First-principles data

With HSE, we obtain for Hf_i in c-elemental silicon (charge 0, spin 1, about C3v symmetry, nucleus: Si with 4 Si at 2.33 to 2.35 Å, 4.54 Å from the atom with the most spin, mean of 6 alike) (remark: the ground state is unsure; sensitive to the k-mesh; the isotropic part lacks core polarization) a smallest-magnitude principal value of the ²⁹Si hyperfine tensor of -10.2 MHz, a ²⁹Si A-tensor principal component of second-largest magnitude of -10.3 MHz and a largest-magnitude principal value of the ²⁹Si hyperfine tensor of -10.7 MHz.